Simulation summary

Task: estimate the MACE-MPA-0 (machine-learned potential) result for InAlO3 [Cm].
Answer: incompressibility 89 GPa

Q: What does SevenNet-0 (machine-learned potential) give for Ti6TaVC4 [Cm]?
A: The incompressibility is 134 GPa.